DFT results

Q: What does LDA give for the (110) surface of PuRu (space group Pm-3m) (9.4 Å film) (remark: doubtful)?
A: The workfunction is 3.32 eV.

Q: What does r2SCAN give for the (010) surface of Ta4Au (space group Fmmm) (9.0 Å film)?
A: The workfunction is 4.76 eV.

Task: estimate the LDA result for the (110) surface of LaYAgZn (space group F-43m) (10.3 Å film).
Answer: workfunction 3.36 eV

Task: estimate the PBEsol+SOC result for a (0001) slab of Rh₂Pd₃ intermetallic (approx. thickness: 11 Å, orientation: {111} (parent cubic basis)).
Answer: workfunction 5.41 eV